[r²SCAN+rVV10] Si(100)-(2×1), with one OH and one H on each dimer, and every OH on the same side of the row, etch step (*Si)2(*SiH)Si(OH) + HCl(g) → (*Si)2SiCl(OH) + *SiH2 (HCl breaking the Si-Si dimer bond), 1.18 nm² cell (remark: not checked against measurements): reactant adsorption energy before reaction (negative means binding) = -0.52 eV, E(product) − E(separated reactants) = -0.97 eV, reaction energy ΔE = E(product) − E(separated reactants), most favorable site found = -1.05 eV
[PBE0-D3(BJ)//ωB97X-D3(BJ)] gaseous Ni(CO)3(PMe3), name: tricarbonyl(trimethylphosphine)nickel (remark: not checked against measurements; the double hybrid and the other functionals disagree): IE_v = 7.43 eV, AIE = 6.98 eV
[DD-PBE0 on HSE06 geometries] wurtzite ZnO, vacancy–H defect pair (V_Zn–H_i), charge +1, spin 1, about Cs symmetry, nucleus: H with 1 O at 0.98 Å, part of the defect, 2.81 Å from the atom with the most spin: ¹H isotropic hyperfine coupling constant = 0.10 MHz, ¹H dipolar hyperfine coupling T (A∥ = a_iso + 2T) = -1.40 MHz, net spin within the atom's Voronoi cell = 0.001 electrons
[collision-limit rate theory on CCSD(T)//ωB97X-D3(BJ)] the gas-phase ligand exchange Ti(CH3)Cl3 + Al(CH3)3 → Ti(CH3)2Cl2 + Al(CH3)2Cl (remark: not checked against measurements; no saddle was found, and the real rate may be far lower; a second search found a slower path, over a saddle): log10 of an upper limit on the rate constant (cm³ molecule⁻¹ s⁻¹) at 100 °C in the high-pressure limit = -9.7, log10 of an upper limit on the rate constant (cm³ molecule⁻¹ s⁻¹) at 200 °C in the high-pressure limit = -9.6, log10 of an upper limit on the rate constant (cm³ molecule⁻¹ s⁻¹) at 300 °C in the high-pressure limit = -9.5, log10 of an upper limit on the rate constant (cm³ molecule⁻¹ s⁻¹) at 400 °C in the high-pressure limit = -9.5
[r²SCAN+rVV10] HfO2 (polar orthorhombic, No. 29) doped with Y and Nb on 6.25% and 6.25% of the cation sites respectively, no applied stress, one quasirandom Hf28Y2Nb2O64 supercell, single-domain homogeneous reversal by way of the T phase (P4_2/nmc): mean anion shift relative to the cation sublattice = 0.571 Å, mean effective charge of an anion over its switching displacement = -1.96 e
[r²SCAN+rVV10] α-cristobalite SiO2(101) with 4.9 single silanols per nm², etch step (*O)3Si(OCH3) + HF(g) + H2O(g) → (*O)2SiF(OCH3) + *OH + H2O(g) (HF breaking the Si-O back bond, with H2O as the proton's relay), 1.63 nm² cell (remark: this method missed its lab check on barriers): intrinsic activation barrier (referenced to the adsorbed reactants) = 1.07 eV, energy of the transition state with respect to the infinitely separated reactants = -0.35 eV
[B2GP-PLYP-D3(BJ)//ωB97X-D3(BJ)] ion-pair production in the gas phase (e + MoO3 → MoO2⁺ + O⁻ + e) (remark: not checked against measurements; spin-contaminated): minimum energy thermochemically required for the reaction at 0 K = 13.35 eV
[RPBE] α-MoSi2 (#139), Ni atom occupying a Mo lattice site (remark: not checked against measurements): lowest principal elastic dipole moment (positive sign: defect expands the lattice) = -3.6 eV, intermediate principal elastic dipole component (sign convention: positive = expansive) = -1.7 eV, maximum eigenvalue of the elastic dipole tensor Pij (positive = expansive) = -1.7 eV
[LAK on r²SCAN geometries] low-density amorphous structure of InGaZnO4 at 4.75 grams per cubic centimetre, Zn atom (bonded to 4 O; 3.23 Å from the defect) at an O vacancy holding one H (charge +1; as H on metal; the missing O was bonded to 2 In and 1 Ga; nearest metals Ga at 1.8 Å, In at 2.3 Å, In at 2.4 Å, Ga at 3.3 Å and Zn at 3.4 Å) (remark: such values missed their lab check; a learned potential made the glass): zinc-67 quadrupolar coupling C_Q = 21.7 MHz
[r²SCAN] Mo (Im-3m), cleavage through a sheet of interstitial H in the (110) plane, 3.56 H per nm² or 1 per 4 primitive cells of the plane, neutral cell, cut between atomic planes 2.23 Å apart, with H on the relaxed surface after cleaving: work function Φ (of the face with H) = 4.55 eV
[LAK on r²SCAN geometries] amorphous In-Ga-Zn oxide (In:Ga:Zn = 2:1:1), O atom (bonded to 2 In and 1 Ga; 3.27 Å from the defect) at interstitial H (charge -1; as a hydroxyl; nearest metals Ga at 2.4 Å, Zn at 2.5 Å, In at 2.6 Å, Zn at 2.7 Å and Ga at 3.1 Å) (remark: such values missed their lab check; a learned potential made the glass; metals trap two of the electrons, and in HSE06 such forms are almost never as stable as charge +1; includes a lasting rearrangement of the glass): ¹⁷O C_Q = 4.12 MHz
[r²SCAN on r²SCAN+rVV10 geometries] amorphous CaMgSi2O6, reaction Ca-O + H2O → Ca-OH + H-O of one molecule with one Ca-O bond, at one 2.36 Å bond picked as typical, with the attacked Ca bonded to 6 O, and the leaving O to 1 Si, 1 Mg and 1 Ca at angles of 104° and 129° to the bond (remark: barely checked against measurements; a learned potential made the glass; other bonds change too; probably about 0.2 eV too low, to judge by coupled cluster on molecules; the search is unsure in glasses with a metal; the attacked bond doesn't fully break): reaction barrier measured from the free molecule and the empty glass = 1.17 eV, Ea (from the molecule's lowest state next to the bond) = 1.99 eV
[r²SCAN] beta-Si3N4, P–H defect pair (P_Si–H_i), total spin moment of 1 μB in the -1 charge state and 0 μB in the -2 charge state (remark: it has rearranged away from the named sites; one charge is never the lowest (negative U); such values missed their lab check): reorganization energy in charge state -1, from the optimized geometry of charge state -2 = 1.24 eV, Huang–Rhys factor S for relaxation in charge state -1 from the geometry of charge state -2 = 25, accepting-mode phonon energy ħΩ for charge state -1, along the -1/-2 configuration coordinate = 44 meV, reorganization energy in charge state -2, from the optimized geometry of charge state -1 = 1.20 eV, Huang–Rhys factor S for relaxation in charge state -2 from the geometry of charge state -1 = 21, accepting-mode phonon energy ħΩ for charge state -2, along the -1/-2 configuration coordinate = 52 meV
[HSE06] V_O near the Al2O3/Al0.25Ga0.75N(0001) interface, 2.9 Å inside the a-Al2O3 layer, measured from interface 2 with the N-face (000-1) of Al0.25Ga0.75N, site bonded to 3 Al atoms (remark: one site in one model; a metastable level; includes a wider rearrangement of the stack; a lower structure may be missing; this method missed its lab check): +2/+1 CTL relative to the Al0.25Ga0.75N VBM = 2.34 eV, CTL (+2/+1) depth below the Al0.25Ga0.75N CBM = 1.37 eV, (+2/+1) charge transition level above the VBM of amorphous Al2O3 = 3.14 eV, E_CBM(a-Al2O3) − ε(+2/+1) = 2.30 eV
[rev-vdW-DF2] CH3CN/NiSi(010) (Ni/Si-terminated, axis convention b < a < c): ZPE change on adsorption = 0.04 eV, adsorbate net charge from Bader charge analysis = -1.30 e, Δφ on adsorption at 1.16 nm² per adsorbate = -0.23 eV, highest harmonic wavenumber of the adsorbate = 3030 cm-1
[LAK ΔSCF on r²SCAN geometries] a-In–Ga–Zn–O with cation ratio In:Ga:Zn = 2:1:2, Zn atom (neighbours O at 2.02, 2.03 and 2.06 Å; H at 1.63 Å; nearest metal Zn at 2.97 Å; 1.63 Å from the defect) at interstitial H (charge -1; as H on metal; nearest metals Zn at 1.6 Å, Ga at 1.8 Å, In at 3.0 Å, Zn at 3.5 Å and In at 3.5 Å) (remark: not checked against measurements; a learned potential made the glass; usually not the lowest form at this charge; includes a lasting rearrangement of the glass; without the cell's charged background, about 0.2 eV higher per unit of positive charge): Zn 2p core-level binding energy shift relative to the Zn average in the defect-free film = 0.34 eV
[GGA-PBEsol] tetragonal (P42/nmc) phase of Hf0.5Zr0.5O2 doped with Ba on 3.12% of cation sites, with 1.56% of the O sites vacant for charge compensation, +1% biaxial strain relative to the polar phase's (111) plane, lowest-energy orientation for this phase, one Zr16Hf15BaO63 SQS cell (remark: not checked against measurements; the tetragonal cell is distorted, and is tetragonal only on average): average high-frequency dielectric constant ε∞ = 5.34
[HSE06] Al adsorbed on free-standing monolayer 1T-PtS2 (remark: the same atoms are lower as another defect; such sites, shapes and spins missed their lab check): total magnetic moment (spin only) in charge state +2 = 1 μB, Al–S bond length to the nearest neighbor (q = +2) = 2.42 Å, perpendicular height of the Al atom above the sheet's outermost atomic plane for q = +2 = 1.41 Å, Bader charge of the Al atom in charge state +2 = 1.61 e, total magnetic moment (spin only) in charge state +1 = 0.0 μB, Al–S bond length to the nearest neighbor (q = +1) = 2.77 Å
[PBEsol on HSE06 geometries] rutile SnO2, N atom occupying an O lattice site, charge +2, spin 1/2, about C1 symmetry, nucleus: Sn with 6 O at 1.99 to 2.29 Å, 3.3 Å from the atom with the most spin (remark: this charge is never the stable one; the isotropic part lacks core polarization): isotropic ¹¹⁹Sn hyperfine coupling constant A_iso = -142 MHz, axial component b of the tin-119 hyperfine tensor (A∥ = A_iso + 2b) = -12.7 MHz
[LAK on r²SCAN geometries] a-In–Ga–Zn–O with cation ratio In:Ga:Zn = 1:2:1, Ga atom (neighbours O at 1.80, 1.87 and 1.92 Å; H at 1.58 Å; nearest metal Zn at 2.93 Å; 1.58 Å from the defect) at an O vacancy holding one H (charge 0; as H on metal; the missing O was bonded to 3 In and 1 Ga; nearest metals Ga at 2.2 Å, In at 2.4 Å, In at 2.5 Å, In at 2.6 Å and Zn at 3.1 Å) (remark: a learned potential made the glass; it may ionize in a larger cell; this form is never the stable one in HSE06): integrated s spin density within the atom's PAW sphere = 0.004 electrons, p-projected spin density integrated over the atomic PAW sphere = 0.008 electrons, d contribution to the atomic spin moment inside the PAW sphere = 0.001 electrons
[PW6B95-D3(BJ)//ωB97X-D3(BJ)] the reactant complex of the gas-phase insertion Pt(CH3)2(cod) + SiCl2 → Pt(SiCl2CH3)(CH3)(cod), singlet; cod: 1,5-cyclooctadiene (remark: not checked against measurements): enthalpy minus the summed enthalpies of the isolated reactants, all at 298 K = -68.8 kJ/mol
[r²SCAN] amorphous In-Ga oxide (In:Ga = 3:1), O atom (bonded to 4 In; to 3 In without the defect; 2.60 Å from the defect) at interstitial H (charge -1; as H on metal; nearest metals In at 1.8 Å, In at 2.0 Å, Ga at 2.8 Å, In at 3.0 Å and Ga at 3.7 Å) (remark: not checked against measurements; a learned potential made the glass; usually not the lowest form at this charge; without the cell's charged background, about 0.2 eV higher per unit of positive charge; with the core hole its sign may differ): initial-state O 1s core-level shift (CLS) from the mean O binding energy in the defect-free film = 0.04 eV, O 1s BE shift (initial state only, same atom, defective minus pristine) = -0.11 eV
[optB88-vdW//rev-vdW-DF2] elementary step cyclo[CH2CH2CH2CHCH]* → cyclo[CH2CH2CHCHCH]* + H* on ScSi(010) (Sc/Si termination, lattice parameters c < a < b) (remark: not checked against measurements; the program warned about an electronic state): reaction energy E_rxn, non-interacting separate adsorbates = -0.28 eV
[scalar-relativistic Hartree-Fock] single gas-phase pair of neutral Br and Te atoms, lowest-energy electronic solution found, vs. two non-interacting atoms (remark: not checked against measurements): E_int at R = 0.7 Å = 918.0 eV, E_int at R = 0.8 Å = 560.5 eV, E_int at R = 0.9 Å = 347.8 eV, E_int at R = 1 Å = 223.9 eV, E_int at R = 1.1 Å = 149.0 eV, E_int at R = 1.2 Å = 101.2 eV